1. Mo2IrPt5 [Amm2], +2% biaxial strain in the (001) plane: r²SCAN density of states within about 0.2 eV of the Fermi level 0.716 states/eV per atom, energy relative to the unstrained cell 17.11 meV/atom, mean in-plane stress, positive in tension 8.962 GPa
2. SnGe3 (tin germanide) [R3m, no. 160]: optB88-vdW density of states within about 0.2 eV of the Fermi level 0.055 states/eV per atom
3. intermetallic Hf5Zn3 [P4/mmm, no. 123]: LDA density of states within about 0.2 eV of the Fermi level 0.697 states/eV per atom
4. TlKIn2O2 (thallium potassium indium oxide) [Cm, no. 8], under an applied pressure of 8 GPa: HSE06 density of states within about 0.2 eV of the Fermi level 0.059 states/eV per atom